First-principles data

crystal	symmetry	method	screening parameter [Å⁻¹]
wurtzite zinc oxide	P63mc	a fit to the RPA's screening (on r2SCAN's bands)	1.39
zinc-blende ZnSe	F-43m	a fit to the RPA's screening (on r2SCAN's bands)	1.23
orthorhombic lanthanum yttrium oxide	-	a fit to the RPA's screening (on r2SCAN's bands)	1.41
AlNOZn	Pna21	a fit to the RPA's screening (on r2SCAN's bands)	1.39
Cs2Se3Zr	Cmcm	a fit to the RPA's screening (on r2SCAN's bands)	1.13
HgNa2SiTe4	I-42m	a fit to the RPA's screening (on r2SCAN's bands)	1.12
delafossite copper gallium oxide	-	a fit to the RPA's screening (on r2SCAN's bands)	1.41
GaGeTe	R-3m	a fit to the RPA's screening (on r2SCAN's bands)	1.16